ScZr3Pd12 [No. 123] | DFT (r2SCAN) | interband imaginary permittivity ε″ at 3 eV: 18 | interband imaginary permittivity ε″ at 5 eV: 8.0
Mg3Ag4In [No. 166] | DFT (r2SCAN) | interband imaginary permittivity ε″ at 3 eV: 7.7 | interband imaginary permittivity ε″ at 5 eV: 1.9
Nb4GaSnC2 [P-6m2] | DFT (r2SCAN) | interband imaginary permittivity ε″ at 0.5 eV: 32 | interband imaginary permittivity ε″ at 0.75 eV: 38 | interband imaginary permittivity ε″ at 1 eV: 53 | interband imaginary permittivity ε″ at 1.25 eV: 24 | interband imaginary permittivity ε″ at 1.5 eV: 15 | interband imaginary permittivity ε″ at 2 eV: 18
ZrNb2Al4 [No. 139] | DFT (r2SCAN) | interband imaginary permittivity ε″ at 0.5 eV: 70 | interband imaginary permittivity ε″ at 0.75 eV: 60 | interband imaginary permittivity ε″ at 1 eV: 41 | interband imaginary permittivity ε″ at 1.25 eV: 33 | interband imaginary permittivity ε″ at 1.5 eV: 29 | interband imaginary permittivity ε″ at 2 eV: 18
Y6Ge2PSe3 [No. 12] | DFT (r2SCAN) | interband imaginary permittivity ε″ at 0.5 eV: 1.4 | interband imaginary permittivity ε″ at 0.75 eV: 1.5 | interband imaginary permittivity ε″ at 1 eV: 2.8 | interband imaginary permittivity ε″ at 1.25 eV: 6.6 | interband imaginary permittivity ε″ at 1.5 eV: 9.5 | interband imaginary permittivity ε″ at 2 eV: 8.8
La2MgSb4 [No. 115] | r2SCAN+rVV10 | interband imaginary permittivity ε″ at 3 eV: 15 | interband imaginary permittivity ε″ at 5 eV: 8.4
CsCl-type TbTl | DFT (r2SCAN) | interband imaginary permittivity ε″ at 0.5 eV: 19 | interband imaginary permittivity ε″ at 0.75 eV: 34 | interband imaginary permittivity ε″ at 1 eV: 48 | interband imaginary permittivity ε″ at 1.25 eV: 40 | interband imaginary permittivity ε″ at 1.5 eV: 32 | interband imaginary permittivity ε″ at 2 eV: 25
Ru2WAl [Fm-3m] | DFT (r2SCAN) | interband imaginary permittivity ε″ at 3 eV: 39 | interband imaginary permittivity ε″ at 5 eV: 11
Ag3Te2S [No. 63] | r2SCAN+rVV10 | interband imaginary permittivity ε″ at 0.5 eV: 21 | interband imaginary permittivity ε″ at 0.75 eV: 14 | interband imaginary permittivity ε″ at 1 eV: 4.4 | interband imaginary permittivity ε″ at 1.25 eV: 4.8 | interband imaginary permittivity ε″ at 1.5 eV: 5.5 | interband imaginary permittivity ε″ at 2 eV: 5.4
Ca2CuAl7 [No. 115] | DFT (r2SCAN) | interband imaginary permittivity ε″ at 0.5 eV: 26 | interband imaginary permittivity ε″ at 0.75 eV: 46 | interband imaginary permittivity ε″ at 1 eV: 32 | interband imaginary permittivity ε″ at 1.25 eV: 26 | interband imaginary permittivity ε″ at 1.5 eV: 26 | interband imaginary permittivity ε″ at 2 eV: 32
Ti3Mn2Ag [No. 123] | DFT (r2SCAN) | interband imaginary permittivity ε″ at 0.5 eV: 55 | interband imaginary permittivity ε″ at 0.75 eV: 37 | interband imaginary permittivity ε″ at 1 eV: 31 | interband imaginary permittivity ε″ at 1.25 eV: 33 | interband imaginary permittivity ε″ at 1.5 eV: 30 | interband imaginary permittivity ε″ at 2 eV: 29
DyCo6Ge6 [P6/mmm] | DFT (r2SCAN) | interband imaginary permittivity ε″ at 3 eV: 14 | interband imaginary permittivity ε″ at 5 eV: 14